Computed values

CrPd₂Te₆ (space group No. 12) was studied in r2SCAN+rVV10, where its per-atom electron population of the occupied Pd(4d) states equals 9.1, its centre of gravity of the occupied Pd 4d states with respect to the Fermi energy equals -4.01 eV, its per-atom electron population of the occupied Cr(3d) states equals 4.9, its centre of gravity of the occupied Cr 3d states with respect to the Fermi energy equals -2.06 eV, its per-atom electron population of the occupied Te(5s) states equals 1.9 and its centre of gravity of the occupied Te 5s states with respect to the Fermi energy equals -11.38 eV.
Within DFT-r2SCAN, TiPb₃O₅ (space group No. 4) is found to have an electron effective mass for density of states calculations of 1.8 m_e, an effective DOS N_c (T = 300 K) of 5.9e+19 cm⁻³, an energy separation to the next conduction band of 0.23 eV, an effective mass of a hole (m*_h) of 1.7 m_e, a hole DOS effective mass of 1.6 m_e and a hole effective density of states (Nv) at room temperature of 5e+19 cm⁻³.
Within DFT-HSE06, VLiTe₃O₁₂ (space group No. 3) is found to have a computed energy gap of 3.19 eV.
PuTh₃Sr₄N₈ (space group No. 166) was studied in r2SCAN shifted to the HSE06 gap, where its zero-frequency electronic refractive index equals 2.63, its ε_∞ equals 6.92, its n at 589 nm equals 2.83, its long-wavelength birefringence equals 0.246, its 589 nm birefringence equals 0.261 and its direct optical absorption onset E_onset at 1 μm⁻¹ equals 1.43 eV.